First-principles data

CH2CHC* + O* -> CHCHC* + OH* on Ir (211) | RPBE//rev-vdW-DF2 | activation barrier from the separately adsorbed reactants 1.65 eV